First-principles data

Calculations on ordered HfZr0.25Ti0.75O (Cm) with PBEsol+DMFT yield a calculated energy gap of 0.00 eV.
Calculations on Au at the Rh position (site 2 of 2) in RhSi2 (C2/m) (site fraction 1/12) with DFT (PBEsol) yield a substitutional energy of 1.79 eV.
With r2SCAN+D3(BJ), we obtain for Sb at the Hf position in CdI2-type HfSe2 (site fraction 1/9) a substitutional energy of 4.48 eV.
With DFT (r2SCAN), we obtain for a neutral In interstitial in InAl5P6 (C222) (24-atom cell, μ_i = μ_i(pure element)) an E_f of 4.63 eV.
Calculations on Ag at the Zn position in LaPt2Zn3 (P6/mmm) (site fraction 1/18) with hybrid DFT (HSE06) yield an average DOS within approximately ±0.4 eV of the Fermi level of 0.354 states/eV per atom.
Calculations on ordered AlAs0.6Sb0.4 (Cm) with DFT (r2SCAN) yield an atomic volume of 25.4 Å³/atom.
Calculations on the (101) facet of Hf4AlP (P4/mcc) (8.2-Å-thick slab) with hybrid DFT (HSE06) yield an average DOS within approximately ±0.2 eV of the Fermi level of 0.529 states/eV per atom.
Calculations on TiNb2CN2 (I4/mmm) with DFT (PBEsol) yield a bulk modulus of 296 GPa.
Calculations on CsGaH4 (Pnma) with PET-OMat-S (machine-learned potential) yield an atomic volume of 20.3 Å³/atom.
Calculations on Sr4CaZn (P4/mmm) with PET-MAD-S 1.6 (machine-learned potential) yield a bulk modulus of 14 GPa.
Calculations on V3Cr5 (P4/mmm) with DFT (r2SCAN) yield an average DOS within approximately ±0.4 eV of the Fermi level of 0.700 states/eV per atom.
Calculations on HfSe5 (Cmcm) with rev-vdW-DF2 yield an E_f of -0.67 eV/atom.
Calculations on Sc4PtIn3 (P4/mmm) with HSEsol yield an average DOS within approximately ±0.4 eV of the Fermi level of 0.561 states/eV per atom.
With DFT (r2SCAN), we obtain for the (110) facet of Nb2CrMn (Fm-3m) (4.3-Å-thick slab) a magnetization M of 0.94 μB/atom.
With MGGAC, we obtain for Ba3MgFe2O9 (P-3m1) a largest local magnetic moment (spin contribution) of 2.483 Bohr magnetons.
With DFT (PBEsol), we obtain for the (10-11) facet of Mn3Sn2 (R-3m) (4.5-Å-thick slab) (remark: not the ground state; doubtful: the cells may be in different spin or electronic states, so their differences needn't come from the stated change) a magnetization M of 0.26 μB/atom.
With hybrid DFT (HSE06), we obtain for BaIrIn4 (Pmma) an E_f of -0.47 eV/atom.
Calculations on Ti at the Sc position in RbScGeBr6 (P312) (site fraction 1/6) with r2SCAN+D3(BJ) (remark: doubtful: it includes the strain energy of another functional's geometry) yield a substitutional energy of 2.28 eV.
With hybrid DFT (HSE06), we obtain for Cu at the Ge position in Y2GeO5 (C2/c) (site fraction 1/4) a calculated largest gap near E_F of 3.357 eV, a calculated energy of the lowest unoccupied state relative to the highest occupied state of 1.984 eV, a total magnetization of the cell of 3 Bohr magnetons and a largest local magnetic moment (spin contribution) of 1.045 Bohr magnetons.
Calculations on MgCu8In3 (P3m1) with DFT (PBEsol) yield an average DOS within approximately ±0.4 eV of the Fermi level of 0.265 states/eV per atom.
With WC, we obtain for the (100) surface of Au3Ag (I4/mmm) (8.1 Å film) a calculated energy gap of 0.00 eV.
Calculations on Ni3O8 (R-3) with DFT (PBEsol) (remark: not the ground state) yield an average DOS within approximately ±0.4 eV of the Fermi level of 0.465 states/eV per atom, a spin polarization around the Fermi energy of 18.68 % and a largest local magnetic moment (spin contribution) of 0.947 Bohr magnetons.
Calculations on the (110) surface of Mn2AlSi (P4/mmm) (4.1 Å film) with DFT-LDA yield a WF of 4.81 eV.
Calculations on CoPd3PtNi4 (Fmm2) with EAM (force field) yield an atomic volume of 12.7 Å³/atom.